DFT results

A surface Ni atom (bonded to 9 Ni, and to C and Co of the adsorbate; 0.1 Å above the adsorbate-free surface's top heavy atom) beside the adsorbed product of the step CoCp(CO)2 → Co(C5H5)(CO)* + CO* on bare Ni(111) (coverage 1.20 per nm²) was studied in r²SCAN on r²SCAN+rVV10 geometries (remark: the product may have lower forms), where its Bader atomic charge q(Ni) in the electronic ground state equals 0.04 e, its Ni Bader charge (core-hole state, incl. hole charge) equals 0.21 e, its ground-state local spin moment of Ni equals 0.49 Bohr magnetons and its local spin moment of Ni in the presence of the core hole equals -0.03 Bohr magnetons.